With HSE06, we obtain for Cr_ad on free-standing ML InSe (remark: not checked against measurements) a binding energy of the free neutral atom to the sheet (positive if bound) of 0.97 eV. With r2SCAN+rVV10, we obtain for an adatom of H on free-standing monolayer ZrNCl (β) (remark: depends on the cell's size; a carrier spreads over the cell; the same atoms are lower as another defect; not checked against measurements) a binding energy of the free neutral atom to the sheet (positive if bound) of 0.09 eV.